1. gallium-doped 4H-SiC (P6_3mc) containing 1.3×10²¹ cm⁻³ of substitutional Ga_C (2.78% of that sublattice), neutral dopant in a periodic supercell, hexagonal site with 4 Si neighbors, undoped r2SCAN lattice parameters, 3m site symmetry, without SOC: TASK on r2SCAN geometries (remark: not checked against measurements; another form is close in energy, and other methods may prefer it; the valence band edge is ill-defined) calculated mean energy of the third-lowest minority-spin impurity band in the gap (above the valence band edge) 1.49 eV, calculated bottom of the third-lowest minority-spin impurity band in the gap (above the valence band edge) 1.12 eV, calculated top of the third-lowest minority-spin impurity band in the gap (above the valence band edge) 1.79 eV, filling of the third-lowest minority-spin impurity band in the gap 23 %, share on Ga of the third-lowest minority-spin impurity band in the gap 31 %, share on Ga's neighbors of the third-lowest minority-spin impurity band in the gap 25 %